Computed values

MnZnO$_{3}$ (space group R32) (+1.5% biaxial strain in the (0001) plane) was studied in GGA-PBEsol, where its lattice constant a equals 5.074 Å, its lattice constant c equals 13.05 Å, its density equals 5.762 g/cm³, its mean distance to the nearest neighbour equals 1.919 Å, its shortest distance from Zn to its first shell of neighbours equals 1.989 Å and its longest distance from Zn to its first shell of neighbours equals 2.243 Å.
Within GGA-PBEsol, LiRuN (space group P63mc) (+0.8% biaxial strain in the (0001) plane) is found to have a lattice constant a of 3.187 Å, a lattice constant c of 8.508 Å, a density of 5.414 g/cm³, a mean distance to the nearest neighbour of 2.065 Å, a shortest distance from Li to its first shell of neighbours of 2.411 Å and a longest distance from Li to its first shell of neighbours of 2.411 Å.
Within r²SCAN, Cu$_{3}$TaSe$_{2}$S$_{2}$ (space group Cmm2) is found to have a lattice constant a of 7.773 Å, a lattice constant b of 8.023 Å, a lattice constant c of 5.578 Å, a density of 5.668 g/cm³ and a mean distance to the nearest neighbour of 2.351 Å.
Within GGA-PBE, ordered In₀.₂₅Ga₀.₂₅Al₀.₅N (space group Cm, No. 8) (uniaxially strained by +1.5% along [001]) is found to have a lattice constant a of 12.03 Å, a lattice constant b of 3.234 Å, a lattice constant c of 11.48 Å, a density of 4.984 g/cm³, a mean distance to the nearest neighbour of 1.944 Å and a shortest distance from Ga to its first shell of neighbours of 1.925 Å.